Calculated properties

* free-standing graphene sheet with a six-atom vacancy (one ring), N substituted at its 6 edge sites and one Cl₂ molecule on top, at the transition state for permeation: r²SCAN+rVV10 widening of the opening (mean in-plane move of the nearest atoms away from the guest) 0.03 Å, largest displacement of an atom of the sheet 0.08 Å, deformation energy of the sheet 0.04 eV, net spin moment 0.00 μB
* one CH4 molecule on free-standing monolayer h-BN with a triangular nine-atom hole (six B and three N) whose 9 rim atoms each carry one H, at the transition state for permeation: r²SCAN+rVV10 widening of the opening (mean in-plane move of the nearest atoms away from the guest) 0.07 Å, largest displacement of an atom of the sheet 0.28 Å, deformation energy of the sheet 0.06 eV, net spin moment 0.00 μB